{"formula": "NbMo2Re", "sg": "No. 71", "case": "(001) slab", "xc": "r2SCAN+rVV10", "specific surface energy [J/m2]": 3.25}